* Zr8Co2N(001) in C2/m, top layer Zr, then Zr and Co: r²SCAN tensile surface stress averaged over directions 2.0 N/m